Calculated properties

LAK ΔSCF on r²SCAN geometries run on amorphous InGaZnO4 generated with a cooling rate of 270 K/ps, Ga atom (neighbours O at 1.87, 1.87 and 1.91 Å; H at 1.51 Å; nearest metal In at 2.96 Å; 1.51 Å from the defect) at an O vacancy holding one H (charge -1; as H on metal; the missing O was bonded to 2 In and 1 Ga; nearest metals Zn at 1.7 Å, In at 2.0 Å, In at 2.5 Å, Zn at 3.0 Å and Ga at 3.5 Å) (remark: not checked against measurements; a learned potential made the glass; it may ionize in a larger cell; metals trap two of the electrons, and in HSE06 such forms are almost never as stable as charge +1; without the cell's charged background, about 0.2 eV higher per unit of positive charge) finished: Ga 2p BE shift vs. mean Ga BE of the defect-free film = -0.20 eV